{"compound": "HfNb2Cr2N5", "space_group": "Imm2", "method": "HSE12", "computed bandgap energy [eV]": 0.0}
{"compound": "orthorhombic PtSeO4", "space_group": "#63", "method": "HISS", "computed bandgap energy [eV]": 2.6}